Simulation summary

SrPdSi(001) surface (space group P2$_{1}$3), 13.0 Å film by DFT-HSE06 (remark: doubtful: it includes the strain energy of another functional's geometry) → surface energy 1.1 J/m2
ordered Ba$_{0.5}$Sr$_{0.25}$Ca$_{0.25}$O (space group P2/m), neutral missing calcium atom, 32-atom cell, from the pure elements by MACE-MPA-0+D3(BJ) (machine-learned potential) → formation energy 6.4 eV
B$_{8}$N$_{3}$P$_{4}$As (space group Pmm2) by MACE-MPA-0 (machine-learned potential) → formation energy -0.2 eV/atom
LaPd$_{5}$Ag$_{2}$(100) surface (space group I4/mmm), 6.2 Å film by AM05 → density of states within about 0.2 eV of the Fermi level 0.389 states/eV per atom
Ca2AgTeO6 (space group P1), neutral Te-on-Ca antisite (site 1 of 2), 30-atom cell, from the pure elements by DFT-HSE06 (remark: doubtful: it includes the strain energy of another functional's geometry) → formation energy 3.7 eV
CaTl$_{2}$HgF$_{6}$ (space group P1), neutral missing fluorine atom (site 5 of 6), 30-atom cell by DFT (LDA) (remark: doubtful: a missing or small moment may come from starting with too little spin, or none) → theoretical widest gap near the Fermi level 1.824 eV, theoretical gap between filled and empty levels 0.000 eV
Fe$_{3}$Ni$_{20}$B$_{6}$ (space group Fm-3m), neutral boron-on-nickel antisite (12-fold site), 29-atom cell by DFT-HSE06 → net spin moment of the cell 20.74 μB, largest spin moment on one atom 3.696 μB
Ga$_{4}$BAs$_{5}$ (space group R3m), neutral missing arsenic atom (site 3 of 5), 70-atom cell by HSE12s → theoretical widest gap near the Fermi level 0.521 eV, net spin moment of the cell 1 μB, largest spin moment on one atom 0.181 μB
Pb$_{4}$AsI$_{5}$ (space group P-1), neutral lead-on-iodine antisite (site 1 of 3), 30-atom cell by DFT (LDA) (remark: doubtful) → net spin moment of the cell 0.495 μB, largest spin moment on one atom 0.278 μB
SrPtO3 (space group Cmcm), (110) surface, 12.2 Å film by DFT-PBEsol → surface energy 1.5 J/m2
Ca$_{5}$Mg (space group P-6m2) by mBEEF → density of states within about 0.4 eV of the Fermi level 1.044 states/eV per atom
Mg$_{2}$LaAs$_{2}$, film, in (10-11) orientation,, about 10 Å thick (on the ordered crystal's own axes), with P for the outermost As by r²SCAN-L → work function 4.3 eV
AgIn$_{4}$(100) surface (space group I4/m), 6.9 Å film by HISS (remark: doubtful: it includes the strain energy of another functional's geometry) → surface energy 0.4 J/m2
Zr$_{4}$Bi$_{3}$ (space group I-43d), neutral interstitial zirconium, 28-atom cell, Zr-rich by PET-OMAD-S (machine-learned potential) → formation energy 2.7 eV
Nb$_{3}$VO$_{8}$ (space group Pm) by DFT-PBEsol (remark: doubtful) → formation energy -2.5 eV/atom
ordered AlP$_{0.5}$Sb$_{0.5}$(11-20) surface (space group R3m), 10.3 Å film by DFT-r2SCAN → theoretical smallest direct gap 1.186 eV
Ba$_{2}$MgAg$_{7}$ (space group P-4m2), neutral magnesium-on-barium antisite, 30-atom cell by SOGGA → density of states within about 0.4 eV of the Fermi level 0.399 states/eV per atom
Sc$_{2}$CoSiGe(010) surface (space group C2/m), 5.9 Å film by DFT-HSE06 → density of states within about 0.2 eV of the Fermi level 0.424 states/eV per atom
Y$_{2}$HfGa$_{2}$, film, in (100) orientation,, about 14 Å thick (on the ordered crystal's own axes), with Pb for the outermost Ga by DFT-PBEsol → theoretical band gap 0.0 eV
V2Ru (space group Cmcm) by DFT-r2SCAN → volume 13 Å³/atom
La$_{6}$NSe$_{3}$S$_{2}$ (space group C2/m) by DFT-PBEsol → bulk modulus 85 GPa
CuIrS$_{2}$ (space group P2$_{1}$/m) by DFT-PBEsol (remark: doubtful) → static dielectric constant 14
La2Y4Sn3O2 (space group I4/mmm), (101) surface, 4.6 Å film by MS1 → density of states within about 0.2 eV of the Fermi level 0.781 states/eV per atom
MgPd$_{2}$Ag (space group P4/mmm), neutral missing silver atom, 32-atom cell by r²SCAN+rVV10+SOC → density of states within about 0.4 eV of the Fermi level 0.312 states/eV per atom